PBEsol on r2SCAN+rVV10 geometries run on vacuum-separated Hf0.5Zr0.5O2 (001) slab containing 6 cation layers and constructed from the monoclinic structure (space group P21/c), 2×1 cell with Hf and Zr in alternating planes, unpassivated surfaces, 1 Mg replacing Hf and 1 O vacancy per 53-Å² cell, dopants in the outer cation layer at the side with the lower vacuum level before doping (remark: the same calculation in r2SCAN+rVV10 missed its lab check) finished: segregation energy relative to the film centre, negative if favourable = -1.475 eV per Mg
LAK on r2SCAN geometries run on a-InGaZnO (In:Ga:Zn = 2:1:3), O atom (bonded to 1 In, 1 Ga and 2 Zn; 3.05 Å from the defect) at an O vacancy holding one H (charge -1; as H on metal; the missing O was bonded to 2 In, 1 Ga and 1 Zn; nearest metals In at 2.0 Å, In at 2.2 Å, Zn at 2.5 Å, Ga at 3.0 Å and Zn at 3.1 Å) (remark: such values missed their lab check; a learned potential made the glass; metals trap two of the electrons, and in HSE06 such forms are almost never as stable as charge +1) finished: ¹⁷O quadrupolar coupling constant C_Q = 1.55 MHz
harmonic transition-state theory on rev-vdW-DF2 run on Mo(NH2)(CO)4* → Mo(NH)(CO)4* + H* on the Mo/N-terminated β-Mo2N(001) surface (remark: this method missed its lab check on barriers; a ligand is bound by another atom than usual; the barrier may be far too high, as the path may not begin at the reactant's lowest pose) finished: log10 of the forward rate coefficient in s⁻¹ at 200 °C = -0.7, log10 of the forward rate coefficient in s⁻¹ at 300 °C = 1.8, log10 of the forward rate coefficient in s⁻¹ at 400 °C = 3.6
HSE06 on r2SCAN geometries run on a-InGaZnO (In:Ga:Zn = 1:3:2), O atom (bonded to 2 Ga and 1 Zn; 3.48 Å from the defect) at an O vacancy holding one H (charge +1; as H on metal; the missing O was bonded to 2 Ga and 2 Zn; nearest metals Zn at 1.7 Å, Ga at 1.9 Å, Ga at 2.3 Å, Zn at 2.4 Å and Ga at 3.4 Å) (remark: such values missed their lab check; a learned potential made the glass) finished: ¹⁷O quadrupolar coupling constant C_Q = 3.41 MHz
PW6B95-D3(BJ)//ωB97X-D3(BJ) run on the reactant complex of the gas-phase ligand exchange RuHCl(CO)3 + BH3 → RuH2(CO)3 + BH2Cl, singlet (remark: not checked against measurements) finished: H − H(separated reactants) at 298 K = -61.7 kJ mol⁻¹
a mean-field microkinetic model on rev-vdW-DF2 (worse than guessing on published processes) run on thermal ALD of Rh on Rh(100) from [RhCl(CO)2]2, then N2H4, doses: 10 Pa for 2 s then 100 Pa for 10 s, with 5 s purges (remark: this model missed its lab check; depends on steps whose barriers are unknown; the model has no sink for the precursor's carbon, so any that stays limits growth; no sign that the precursor is stable; rests on which adsorbates are assumed to crowd each other) finished: upper temperature limit of the ALD window (scanned from 50 to 400 °C) = 200 °C
r2SCAN meta-GGA run on amorphous indium zinc oxide with an atomic In:Zn ratio of 2:1, O atom (bonded to 4 In; 2.99 Å from the defect) at an O vacancy holding two H (charge +2; as one H on metal and a hydroxyl; the missing O was bonded to 3 In and 1 Zn; nearest metals In at 2.1 Å, In at 2.1 Å, In at 2.6 Å, Zn at 2.9 Å and In at 3.2 Å) (remark: not checked against measurements; a learned potential made the glass; without the cell's charged background, about 0.2 eV higher per unit of positive charge; with the core hole its sign may differ) finished: initial-state oxygen 1s core-electron binding energy minus its mean value in the film without defects = 0.31 eV, initial-state oxygen 1s core-electron binding energy minus that of the same atom without the defect = 0.39 eV
harmonic transition-state theory on RPBE//rev-vdW-DF2 run on adsorbed BH3 → adsorbed BH2 + adsorbed H on Ir(111) bearing 2.5 Me-amd ligands per nm², 1.61 nm² cell, Me-amd: N,N'-dimethylacetamidinate (remark: no saddle was found on the path; further bonds break past the saddle) finished: log10 of the forward rate coefficient in s⁻¹ at 200 °C = 9.6, log10 of the forward rate coefficient in s⁻¹ at 300 °C = 10.3, log10 of the forward rate coefficient in s⁻¹ at 400 °C = 10.8, base-10 logarithm of the per-site reverse rate constant in s⁻¹ at 300 °C and unit coverages = 13.1
PBEsol on HSE06 geometries run on α-quartz SiO2 (P3221), C on O's site next to interstitial K, charge +1, spin 1, about C1 symmetry, nucleus: Si with 3 O at 1.59 to 1.63 Å and 1 C at 1.82 Å, 1.82 Å from the atom with the most spin (remark: the isotropic part lacks core polarization) finished: isotropic HFCC of ²⁹Si = 26.4 MHz, ²⁹Si anisotropic hyperfine parameter b (with A∥ = a + 2b) = 1.37 MHz
ωB97M-V/C-PCM//B3LYP-D4 run on reaction SiF3-OAl(OH)2(H2O) + H3PO4 (aqueous Si–O cleavage, Al silicate cluster model), with 3 extra explicit water molecules and 1 M etchant, via an associative route (remark: this method missed its lab check; includes the metal's uptake of water; the metal may hold too few waters; forms with a further bridge, which can be much lower, were left out) finished: G_rel of the reactant complex (RC) at 25 °C, with the infinitely separated reactants set to zero = -22.1 kJ mol⁻¹, first transition-state free energy with respect to infinitely separated reactants (silicon–oxygen bond formation and hydrogen transfer, 25 °C) = -1.5 kJ mol⁻¹, Gibbs free energy of the first intermediate (adduct) relative to the separated reactants at 25 °C = -27.8 kJ mol⁻¹, relative Gibbs energy of TS2 (2 H transfers, 25 °C, separated reactants = 0) = 11.2 kJ mol⁻¹, G_rel of intermediate 2 (adduct, 25 °C, reference: reactants at infinite separation) = -1.7 kJ mol⁻¹, ΔG(isolated reactants → TS3) at 25 °C with the Si-O bond forming in TS3 = -5.2 kJ mol⁻¹
r2SCAN meta-GGA run on amorphous gallium zinc oxide with an atomic Ga:Zn ratio of 5:1, Ga atom (with a share of the trapped electrons; neighbours O at 1.87, 1.89 and 1.94 Å; nearest metal Ga at 2.40 Å; 1.61 Å from the defect) at an O vacancy (charge 0; the missing O was bonded to 2 Ga and 1 Zn; nearest metals Ga at 1.6 Å, Ga at 1.7 Å, Zn at 2.6 Å, Ga at 3.0 Å and Ga at 3.3 Å) (remark: not checked against measurements; a learned potential made the glass; with the core hole its sign may differ) finished: initial-state gallium 1s core-electron binding energy minus its mean value in the film without defects = 0.11 eV, initial-state gallium 1s core-electron binding energy minus that of the same atom without the defect = -0.03 eV
PBEsol ΔSCF on r2SCAN geometries run on AlN, Hf_Al-Va_N, charge -2, atom: N with 3 Al at 1.85 to 1.89 Å and 1 Hf at 2.18 Å, 2.2 Å from the defect (remark: such values missed their lab check) finished: ΔE_B(N 1s) relative to the perfect crystal = -1.20 eV
PBEsol on rescaled r2SCAN geometries run on Cu2Al3 (P-3m1, no. 164), suspended (0001)-oriented film, 1 nm in thickness,, [11-20] transport at 300 K, 10 atomic layers, two Al-terminated surfaces with an as-cut outer Al–Cu interlayer distance of 0.95 Å (remark: not checked against measurements) finished: ballistic conductance per unit width for a Fermi level shift of -0.2 eV = 8.99 G₀/nm, ballistic conductance per unit width for a Fermi level shift of -0.1 eV = 9.40 G₀/nm, ballistic conductance per unit width for a Fermi level shift of +0.1 eV = 9.58 G₀/nm, ballistic conductance per unit width for a Fermi level shift of +0.2 eV = 8.38 G₀/nm
r2SCAN meta-GGA run on substitutional Be on the Pd site in amorphous Pd80Si20, mean across local environments, one per site (remark: this method missed its lab check; a learned potential made the glass; some hops differ from the host atom's; only 2 sites gave a value; sites were chosen for an easy hop of the host's atom) finished: vacancy-hop activation energy relative to Pd self-diffusion (migration barrier difference minus binding energy) = 0.02 eV
RPBE ΔSCF on r2SCAN+rVV10 geometries run on bare TiN(100), C atom (bonded to 3 H and C; 2.8 Å above the adsorbate-free surface's top heavy atom; one of 2 alike) of intact adsorbed tBuCOOH, coverage 0.86 per nm² (remark: not checked against measurements; at best metastable, as a reacted form is lower; the hole is probably overscreened in this small cell) finished: core-level C 1s binding-energy shift (relative to C bonded to 3 H and C in gaseous tBuCOOH, a mean over 3 such atoms, after adding the adsorbate-free surface's work function) = -2.13 eV
HSE06-D3(BJ)//r2SCAN+rVV10 run on bare HfO2(-111) in the monoclinic phase, reaction Ti(OiPr)4 → Ti(OiPr)3* + OiPr* (dissociative adsorption), cell cross-section 1.31 nm² parallel to the surface (remark: not checked against measurements) finished: precursor-state adsorption energy before reaction (negative = bound) = -4.17 eV, reaction energy from separated reactants to product = -4.14 eV, reaction energy at the most stable site found, from separated reactants to product = -4.20 eV
HSE06 hybrid DFT run on GaN, B_Ga-Fe_Ga, total magnetic moment 5 μB for q = 0 and 4 μB for q = -1 finished: transition level ε(0/−) measured from the VBM = 2.56 eV, transition level ε(0/−) measured down from the CBM = 0.65 eV
HSE06 on r2SCAN geometries run on Si (Fd-3m, no. 227), substitutional S on the Si site at the interstitial-type Frank partial dislocation, Burgers vector 1/3⟨111⟩, line along ⟨110⟩, fault plane (111), core structure: 5/7 ring, with every atom fourfold, one defect per 15.4 Å of line (remark: the same calculation in r2SCAN missed its lab check) finished: E_b to the dislocation (E_b > 0 attractive), E_F at midgap, q_core = 0, q_bulk = +1 = 1.58 eV, segregation energy to the dislocation for charge state +1, sign chosen so that positive means attraction = 1.55 eV, segregation energy to the dislocation for charge state 0, sign chosen so that positive means attraction = 1.93 eV
HSE06 hybrid DFT run on an O vacancy near the interface of amorphous SiO2 on amorphous InGaZnO4, 5.6 Å into the amorphous SiO2 from interface 2 (remark: one site in one model; a metastable level; this method missed its lab check) finished: ε(+1/0) − E_VBM, a-InGaZnO4 = 0.64 eV
HSE06 hybrid DFT run on 4H-SiC, point defect Ag_Si, 4H polytype, charge +1, spin 1, on the hexagonal site of Si, about C1 symmetry, nucleus: C with 3 Si at 1.85 to 1.89 Å and 1 Ag at 2.12 Å, 3.51 Å from the atom with the most spin finished: isotropic ¹³C hyperfine coupling constant = 14.1 MHz, b(¹³C) (where A∥ = a + 2b) = 13.7 MHz, net spin within the atom's Voronoi cell = 0.297 electrons, PAW-sphere s spin population of the atom = 0.009 electrons, spin-up minus spin-down p occupation in the atom's PAW sphere = 0.159 electrons
transition-state theory with Eckart tunneling on PW6B95-D3(BJ)//ωB97X-D3(BJ) run on the gas-phase protolysis Hf(N(CH3)2)4 + N2H4 → Hf(N(CH3)2)3(NH2NH) + HN(CH3)2 (remark: the same calculation in ωB97M-V missed its lab check on rates; overstated, as the saddle lies below the reactants) finished: log10 k_HPL at 100 °C (k in cm³/molecule/s) = -14.0, log10 k_HPL at 200 °C (k in cm³/molecule/s) = -14.3, log10 k_HPL at 300 °C (k in cm³/molecule/s) = -14.4, log10 k_HPL at 400 °C (k in cm³/molecule/s) = -14.4
r2SCAN+rVV10 run on wurtzite GaN co-doped with Zn (12.5% of cation sites) and Ge (12.5% of cation sites), 0 GPa, one Ga36Zn6Ge6N48 quasirandom supercell, lowest of the unconstrained ferroelectric switching paths found, 48 formula units finished: saddle-point volume per cation site = 23.26 Å3, transition-state c/a ratio = 1.646, theoretical band gap E_g (at the transition state) = 1.3 eV
HSE06 hybrid DFT run on interstitial H near the interface of Al2O3 on cation-terminated In0.5Ga0.5As(001), 7.3 Å into the In0.5Ga0.5As from interface 1, the upper cation-terminated (001) face of In0.5Ga0.5As against Al2O3, bonded to 1 As at charge +1, bonded to 1 Ga at charge -1 (remark: one site in one model; this method missed its lab check) finished: effective U for charge state 0 = -0.64 eV
HISS + one-dimensional multiphonon theory with HSE06 coupling run on monoclinic ZrO2 (P21/c), interstitial C, net spin 1 μB at charge -1 and 0 μB at charge -2, in a metastable form at charge -2 (remark: one charge is never the lowest (negative U); such values missed their lab check badly, and real capture can be far faster) finished: electron-capture cross section of the -1 charge state at 300 K, direct multiphonon process = 9.5e-18 cm²